First-principles data

compound; case; functional; remark; result
a-In-Ga-O (cation ratio In:Ga = 1:5); "O atom (neighbours Ga at 1.87 Å (which has 4 O), Ga at 1.88 Å (4 O), Ga at 1.97 Å (4 O); 1.99 Å from the defect) at an O vacancy (charge +2; the missing O was bonded to 1 In and 2 Ga; nearest metals Ga at 2.1 Å, Ga at 2.3 Å, In at 2.4 Å, Ga at 3.1 Å and Ga at 3.2 Å)"; r²SCAN; "such values missed their lab check; a learned potential made the glass; includes a lasting rearrangement of the glass"; "C_Q(¹⁷O) 4.12 MHz; quadrupolar asymmetry parameter η_Q 0.43"
a-Ga-Zn-O (cation ratio Ga:Zn = 5:1); "O atom (bonded to 2 Ga and 1 Zn; 2.66 Å from the defect) at an O vacancy holding one H (charge -1; as H on metal; the missing O was bonded to 2 Ga and 1 Zn; nearest metals Ga at 1.6 Å, Ga at 1.6 Å, Zn at 2.3 Å, Ga at 2.9 Å and Ga at 3.1 Å)"; HSE06 on r2SCAN geometries; "such values missed their lab check; a learned potential made the glass; metals trap two of the electrons"; C_Q(¹⁷O) 5.90 MHz
amorphous Ga-Zn oxide (Ga:Zn = 2:1); "O atom (bonded to 3 Ga; 3.86 Å from the defect) at interstitial H (charge -1; as a hydroxyl; nearest metals Ga at 2.4 Å, Zn at 2.5 Å, Zn at 2.7 Å, Ga at 3.2 Å and Ga at 3.2 Å)"; r²SCAN; "such values missed their lab check; a learned potential made the glass; metals trap two of the electrons"; "C_Q(¹⁷O) 6.76 MHz; quadrupolar asymmetry parameter η_Q 0.31"
amorphous mixed oxide of indium, gallium and zinc in the atomic proportions 3:2:1; O atom (bonded to 2 In and 2 Zn at 2.05 to 2.22 Å), defect-free, quenched sample 5; LAK on r2SCAN geometries; "such values missed their lab check; a learned potential made the glass"; C_Q(¹⁷O) 2.46 MHz
amorphous mixed oxide of indium, gallium and zinc in the atomic proportions 2:1:2; O atom (bonded to 2 In and 1 Ga at 1.83 to 2.22 Å), defect-free, quenched sample 5; r2SCAN with semicore states; "such values missed their lab check; a learned potential made the glass"; C_Q(¹⁷O) 4.85 MHz
a-In-Ga-O (cation ratio In:Ga = 1:1); O atom (bonded to 2 In and 1 Ga at 1.86 to 2.18 Å), defect-free, quenched sample 7; LAK on r2SCAN geometries; "such values missed their lab check; a learned potential made the glass"; C_Q(¹⁷O) 4.61 MHz
amorphous mixed oxide of indium, gallium and zinc in the atomic proportions 5:1:3; O atom (bonded to 2 In and 2 Zn at 2.11 to 2.21 Å), defect-free, quenched sample 5; LAK on r2SCAN geometries; "such values missed their lab check; a learned potential made the glass"; C_Q(¹⁷O) 3.65 MHz
amorphous mixed oxide of indium, gallium and zinc in the atomic proportions 1:4:1; "O atom (bonded to 3 Ga; 3.94 Å from the defect) at interstitial H (charge +1; as a hydroxyl; nearest metals Ga at 2.5 Å, Ga at 2.6 Å, Ga at 2.6 Å, Ga at 3.1 Å and Ga at 3.2 Å)"; HSE06 on r2SCAN geometries; "such values missed their lab check; a learned potential made the glass"; C_Q(¹⁷O) 4.81 MHz
amorphous mixed oxide of indium, gallium and zinc in the atomic proportions 2:3:1; "O atom (bonded to 1 In, 1 Ga and 1 Zn; 3.11 Å from the defect) at an O vacancy holding two H (charge 0; as two H on metals; the missing O was bonded to 1 In, 2 Ga and 1 Zn; nearest metals Ga at 2.0 Å, Ga at 2.2 Å, In at 2.3 Å, Zn at 2.8 Å and Ga at 3.4 Å)"; r²SCAN; "such values missed their lab check; a learned potential made the glass"; "C_Q(¹⁷O) 4.51 MHz; quadrupolar asymmetry parameter η_Q 0.14"
amorphous In-Ga oxide (In:Ga = 2:1); "O atom (bonded to 2 In and 2 Ga; 3.48 Å from the defect) at interstitial H (charge -1; as a hydroxyl; nearest metals In at 2.5 Å, In at 2.6 Å, In at 2.7 Å, Ga at 2.8 Å and Ga at 3.1 Å)"; LAK on r2SCAN geometries; "such values missed their lab check; a learned potential made the glass; metals trap two of the electrons, and in HSE06 such forms are almost never as stable as charge +1; includes a lasting rearrangement of the glass"; C_Q(¹⁷O) 1.24 MHz
a-Ga-Zn-O (cation ratio Ga:Zn = 1:1); "O atom (bonded to 1 Ga and 2 Zn; 2.97 Å from the defect) at an O vacancy holding one H (charge -1; as H on metal; the missing O was bonded to 2 Ga and 1 Zn; nearest metals Ga at 1.4 Å, Ga at 2.0 Å, Zn at 2.0 Å, Ga at 3.3 Å and Ga at 3.5 Å)"; r²SCAN; "such values missed their lab check; a learned potential made the glass; metals trap two of the electrons; includes a lasting rearrangement of the glass"; "C_Q(¹⁷O) -3.91 MHz; quadrupolar asymmetry parameter η_Q 0.63"
low-density amorphous InGaZnO4 (5.24 g/cm³); "O atom (bonded to 2 In and 1 Zn; to 2 In and 2 Zn without the defect; 2.39 Å from the defect) at an O vacancy with one H 4.2 Å away (charge -1; as H on metal; the missing O was bonded to 2 In and 1 Zn; the metals nearest to the vacant site are In at 1.6 Å, In at 1.8 Å, Zn at 2.2 Å, Zn at 2.6 Å and In at 3.4 Å)"; HSE06 on r2SCAN geometries; "such values missed their lab check; a learned potential made the glass; metals trap two of the electrons, and in HSE06 such forms are almost never as stable as charge +1"; C_Q(¹⁷O) 3.70 MHz
a-In-Ga-O (cation ratio In:Ga = 3:1); O atom (bonded to 3 In and 1 Ga at 1.93 to 2.17 Å), defect-free, quenched sample 5; r2SCAN with semicore states; "such values missed their lab check; a learned potential made the glass"; C_Q(¹⁷O) -1.60 MHz
amorphous In-Ga-Zn oxide (In:Ga:Zn = 1:2:1); O atom (bonded to 2 In and 1 Ga at 1.84 to 2.14 Å), defect-free, quenched sample 8; LAK on r2SCAN geometries; "such values missed their lab check; a learned potential made the glass"; C_Q(¹⁷O) 4.08 MHz
a-In-Zn-O (cation ratio In:Zn = 1:5); "O atom (of a hydroxyl; neighbours Zn at 1.93 Å (which has 4 O), Zn at 1.93 Å (4 O); H at 1.022 Å; 1.02 Å from the defect) at interstitial H (charge -1; as a hydroxyl; nearest metals Zn at 2.4 Å, Zn at 2.6 Å, Zn at 2.7 Å, Zn at 2.9 Å and Zn at 3.0 Å)"; HSE06 on r2SCAN geometries; "such values missed their lab check; a learned potential made the glass; it may ionize in a larger cell; metals trap two of the electrons, and in HSE06 such forms are almost never as stable as charge +1"; "C_Q(¹⁷O) -4.36 MHz; quadrupolar asymmetry parameter η_Q 0.89"
amorphous mixed oxide of indium, gallium and zinc in the atomic proportions 1:3:6; "O atom (bonded to 2 In and 1 Ga; 1.69 Å from the defect) at interstitial H (charge -1; as a hydroxyl; nearest metals Ga at 2.5 Å, Zn at 2.7 Å, Ga at 2.8 Å, Zn at 2.9 Å and In at 2.9 Å)"; HSE06 on r2SCAN geometries; "such values missed their lab check; a learned potential made the glass; metals trap two of the electrons, and in HSE06 such forms are almost never as stable as charge +1; includes a lasting rearrangement of the glass"; C_Q(¹⁷O) 3.65 MHz